{"formula": "magnesium aluminium oxide spinel", "sg": "Fd-3m", "case": "point defect Y_{Mg}", "xc": "DD-RSH-CAM", "distance from the Y atom to its nearest neighbour, O (charge +1) [Å]": 2.06, "displacement of the Y atom from the lattice site (charge +1) [Å]": 0.00, "distance from the Y atom to its nearest neighbour, O (charge -1) [Å]": 2.07, "displacement of the Y atom from the lattice site (charge -1) [Å]": 0.13}
{"formula": "rhombohedral BaTiO3", "sg": "R3m", "case": "Y on Ba's site", "xc": "DFT (r2SCAN)", "distance from the Y atom to its nearest neighbour, O (charge +1) [Å]": 2.30, "displacement of the Y atom from the lattice site (charge +1) [Å]": 0.51}